DFT results

With r²SCAN, we obtain for MgGa₂SiN₄ in Pmn2₁ a formation energy of -1.00 eV per atom.
With r²SCAN, we obtain for Pd4PtInSi in P4/mmm a formation energy of -0.59 eV per atom.
Calculations on LaNbO₄ in I4₁/amd with GGA-PBEsol yield a formation energy of -3.13 eV per atom.
With r²SCAN, we obtain for 1T-NbTe₂ a formation energy of -0.51 eV per atom.
With r2SCAN+rVV10, we obtain for BaLuCuS₃ in Cmcm a formation energy of -1.98 eV per atom.
Calculations on PtGa₂Se₄ in I4/m with r2SCAN+rVV10 yield a formation energy of -0.58 eV per atom.
With r²SCAN, we obtain for La₂MgPtO₆ in P2₁/c a formation energy of -2.75 eV per atom.
Calculations on LiCoAs in F-43m with r²SCAN yield a formation energy of -0.30 eV per atom.
With r²SCAN, we obtain for Hf3Al2 in P4/mbm a formation energy of -0.37 eV per atom.
With r2SCAN+rVV10, we obtain for KNaAs2H4 in C2 a formation energy of -0.24 eV per atom.
With r2SCAN+D4, we obtain for YTeCl in Pmmn a formation energy of -2.10 eV per atom.
With r²SCAN, we obtain for KNaSO₄ in Cmcm a formation energy of -1.99 eV per atom.
With r2SCAN+rVV10, we obtain for HgGa₂Se₄ in I-42m a formation energy of -0.58 eV per atom.
Calculations on B1 MgS with r²SCAN yield a formation energy of -1.69 eV per atom. When it is measured, the formation enthalpy is -84.39 kcal/mol (298 K).
With r²SCAN, we obtain for SrPt in P6₃/mmc a formation energy of -0.90 eV per atom.
With r²SCAN, we obtain for Y₃Pa₂Ir₂ in C2 a formation energy of -0.57 eV per atom.
Calculations on Pa₂CO₂ in P-3m1 with r²SCAN yield a formation energy of -2.48 eV per atom.
Calculations on HfGeS in P4/nmm with r2SCAN+rVV10 yield a formation energy of -1.23 eV per atom.
Calculations on GeIBr in Pmmn with r2SCAN+D4 yield a formation energy of -0.40 eV per atom.
Calculations on La₂NBr₂F in Ibam with r²SCAN yield a formation energy of -2.76 eV per atom.
With GGA-PBE, we obtain for ThSbTe in P4/nmm a formation energy of -1.04 eV per atom.
With r²SCAN, we obtain for Ti₂Fe₃Sn in P-3m1 a formation energy of -0.16 eV per atom.
Calculations on SeCl₂ in C2 with r2SCAN+rVV10 yield a formation energy of -0.31 eV per atom.
Calculations on ScTaO3F2 in Pc with r²SCAN yield a formation energy of -3.60 eV per atom.
Calculations on MgGaCl₃ in R3c with r2SCAN+rVV10 yield a formation energy of -1.61 eV per atom.
Calculations on La2IO6Cl in P1 with r²SCAN yield a formation energy of -2.15 eV per atom.
With r²SCAN, we obtain for Ti₂IrH₂ in I4/mmm a formation energy of -0.71 eV per atom.
With r2SCAN+rVV10, we obtain for TlCuZrSe₃ in Cmcm a formation energy of -1.03 eV per atom.
Calculations on Ga₂I₃ in R-3 with r2SCAN+rVV10 yield a formation energy of -0.39 eV per atom.
With GGA-PBEsol, we obtain for Y6NiCu5Si6 in P-62m a formation energy of -0.75 eV per atom.
With r²SCAN, we obtain for KTaMoO6 in Cmm2 a formation energy of -2.52 eV per atom.
Calculations on WI₂F₆ in C2/m with optB86b-vdW yield a formation energy of -2.14 eV per atom.